Calculated properties

* In (space group I4/mmm), body-centred tetragonal structure, in tension along [001], other stresses relaxed: r2SCAN meta-GGA (remark: in r2SCAN the structure is unstable, or nearly so, even before it's strained) bond length d of the most stretched In–In pair at a tensile strain of 42.5% 4.173 Å, bond length d of the most stretched In–In pair at a tensile strain of 45% 4.227 Å, bond length d of the most stretched In–In pair at a tensile strain of 47.5% 4.281 Å, bond length d of the most stretched In–In pair at a tensile strain of 50% 4.335 Å